Simulation summary

When an O atom (bonded to 1 Ga and 2 Zn at 1.81 to 1.95 Å) in underdense amorphous InGaZnO4 of density 5.24 g/cm³ (pristine, quenched model 6) is calculated with r²SCAN (remark: such values missed their lab check; a learned potential made the glass; the sign means little, as η is near 1), the quadrupole coupling C_Q of ¹⁷O is 4.08 MHz and the field-gradient asymmetry η is 0.98.
We ran r²SCAN on an O atom (bonded to 1 In and 2 Ga; 3.88 Å from the defect) at interstitial H (charge +1; as a hydroxyl; nearest metals In at 2.6 Å, In at 2.7 Å, In at 2.7 Å, Zn at 2.8 Å and Ga at 3.2 Å) in amorphous mixed oxide of indium, gallium and zinc in the atomic proportions 2:1:1 (remark: such values missed their lab check; a learned potential made the glass) and found that its quadrupole coupling C_Q of ¹⁷O is 5.24 MHz and its field-gradient asymmetry η is 0.61.